According to DFT-HSE06, gold-site silver (Ag(Au)) in SrAuP (P-6m2, hexagonal) (doped with 12.5% silver) has a density of states within about 0.4 eV of the Fermi level of 0.149 states/eV per atom.

At the DFT-HSE06 level, MnAuZn2 (I-4m2) shows a net moment of 1.07 μB/atom.

According to DFT-r2SCAN, indium-site tin (Sn(In)) in HgIn2PbCl4 (C2/m, monoclinic) (1 in every 6 substituted) has a lattice constant a of 13.63 Å, a lattice constant b of 4.220 Å, a lattice constant c of 9.091 Å, a mean distance from the doped site to its 8 nearest neighbours of 3.211 Å and a change in volume per atom of -0.838 %.

At the DFT-PBEsol level, the (0 1 0) surface of Mn6Rh5Pd (Cmmm, orthorhombic) (19.1-Å-thick slab) shows a net moment of 2.09 μB/atom.

According to DFT-HSE06, the (1 0 0) surface of Ba2Rh (P4_2/mnm, tetragonal) (10.7-Å-thick slab) has a density of states within about 0.2 eV of the Fermi level of 0.759 states/eV per atom.

At the DFT-r2SCAN level, antimony-site arsenic (As(Sb)) (site 1 of 3) in Sr2Ni3AuSb4 (C222, orthorhombic) (1 in every 12 substituted) shows a lattice constant a of 6.437 Å, a lattice constant b of 6.439 Å, a lattice constant c of 10.35 Å, a mean distance from the doped site to its 4 nearest neighbours of 2.455 Å and a change in volume per atom of -1.328 %.

At the vdW-DF3-opt2 level, the (100) surface of CaBiS2Br (C2/m) (13.2 Å film) shows an electron affinity of 4.50 eV.

At the DFT-PBEsol level, a (110)-oriented slab of K2Li2SnTe4 (≈9-Å-thick layer with the outermost Te substituted by Se, indices in the ordered crystal's lattice basis) shows an ionization energy of 5.48 eV.